## La3Ga3Si2 (space group Cmcm, No. 63)
DFT (r2SCAN) results
La 5d partial density of states at the Fermi level per eV per La atom: 0.91
La 4f partial density of states at the Fermi level per eV per La atom: 0.099
Ga 4s partial density of states at the Fermi level per eV per Ga atom: 0.031
Ga 4p partial density of states at the Fermi level per eV per Ga atom: 0.28
Si 3p partial density of states at the Fermi level per eV per Si atom: 0.19

## Rh2SnP (space group Pmmn)
DFT (r2SCAN) results
Rh 4d partial density of states at the Fermi level per eV per Rh atom: 0.47
Sn 5s partial density of states at the Fermi level per eV per Sn atom: 0.077
Sn 5p partial density of states at the Fermi level per eV per Sn atom: 0.25
P 3p partial density of states at the Fermi level per eV per P atom: 0.35

## Ba2Au5Al5 (space group Amm2, No. 38)
DFT (r2SCAN) results
Ba 5d partial density of states at the Fermi level per eV per Ba atom: 0.54
Au 5d partial density of states at the Fermi level per eV per Au atom: 0.056
Al 3p partial density of states at the Fermi level per eV per Al atom: 0.27

## Sc4Bi3Sb (space group P2/c, No. 13)
r²SCAN+rVV10 results
Sc 3d partial density of states at the Fermi level per eV per Sc atom: 0.22
Bi 6s partial density of states at the Fermi level per eV per Bi atom: 0.001
Bi 6p partial density of states at the Fermi level per eV per Bi atom: 0.083
Sb 5s partial density of states at the Fermi level per eV per Sb atom: 0.001
Sb 5p partial density of states at the Fermi level per eV per Sb atom: 0.068

## ZnSc6Se5 (space group C2/m, No. 12)
DFT (r2SCAN) results
Zn 3d partial density of states at the Fermi level per eV per Zn atom: 0.024
Sc 3d partial density of states at the Fermi level per eV per Sc atom: 0.61
Se 4p partial density of states at the Fermi level per eV per Se atom: 0.052

## CoPt12Cu3 (space group P4/mmm, No. 123)
DFT (r2SCAN) results
Co 3d partial density of states at the Fermi level per eV per Co atom: 0.49
Pt 5d partial density of states at the Fermi level per eV per Pt atom: 0.81
Cu 3d partial density of states at the Fermi level per eV per Cu atom: 0.26

## CoPt3 (space group Cmmm, No. 65)
DFT (r2SCAN) results
Co 3d partial density of states at the Fermi level per eV per Co atom: 0.39
Pt 5d partial density of states at the Fermi level per eV per Pt atom: 0.66

## Y3IrAg (space group Fmmm, No. 69)
DFT (r2SCAN) results
Y 4d partial density of states at the Fermi level per eV per Y atom: 0.78
Ir 5d partial density of states at the Fermi level per eV per Ir atom: 0.20
Ag 4d partial density of states at the Fermi level per eV per Ag atom: 0.063

## Mn22GeC6 (space group P-1, No. 2)
DFT (r2SCAN) results
Mn 3d partial density of states at the Fermi level per eV per Mn atom: 0.66
Ge 4s partial density of states at the Fermi level per eV per Ge atom: 0.013
Ge 4p partial density of states at the Fermi level per eV per Ge atom: 0.19
C 2p partial density of states at the Fermi level per eV per C atom: 0.11

## Pd2Zn3 (space group R-3m)
DFT (r2SCAN) results
Pd 4d partial density of states at the Fermi level per eV per Pd atom: 0.11
Zn 3d partial density of states at the Fermi level per eV per Zn atom: 0.005

## V3GaAl (space group C2/m, No. 12)
DFT (r2SCAN) results
V 3d partial density of states at the Fermi level per eV per V atom: 0.83
Ga 4s partial density of states at the Fermi level per eV per Ga atom: 0.015
Ga 4p partial density of states at the Fermi level per eV per Ga atom: 0.12
Al 3p partial density of states at the Fermi level per eV per Al atom: 0.12

## Y3Se (space group R-3m, No. 166)
r²SCAN+rVV10 results
Y 4d partial density of states at the Fermi level per eV per Y atom: 0.80
Se 4p partial density of states at the Fermi level per eV per Se atom: 0.094

## ScZr2P2 (space group P4/mbm, No. 127)
DFT (r2SCAN) results
Sc 3d partial density of states at the Fermi level per eV per Sc atom: 0.67
Zr 4d partial density of states at the Fermi level per eV per Zr atom: 0.63
P 3p partial density of states at the Fermi level per eV per P atom: 0.043

## MgZr4Pd5 (space group P4/mmm, No. 123)
DFT (r2SCAN) results
Zr 4d partial density of states at the Fermi level per eV per Zr atom: 1.47
Pd 4d partial density of states at the Fermi level per eV per Pd atom: 0.29

## EuRu2Ge2 (space group I4/mmm, No. 139)
DFT (r2SCAN) results
Eu 5d partial density of states at the Fermi level per eV per Eu atom: 0.36
Eu 4f partial density of states at the Fermi level per eV per Eu atom: 1.45
Ru 4d partial density of states at the Fermi level per eV per Ru atom: 0.66
Ge 4s partial density of states at the Fermi level per eV per Ge atom: 0.029
Ge 4p partial density of states at the Fermi level per eV per Ge atom: 0.18

## WFeNi2 (space group I4/mmm, No. 139)
DFT (r2SCAN) results
W 5d partial density of states at the Fermi level per eV per W atom: 0.76
Fe 3d partial density of states at the Fermi level per eV per Fe atom: 0.76
Ni 3d partial density of states at the Fermi level per eV per Ni atom: 0.45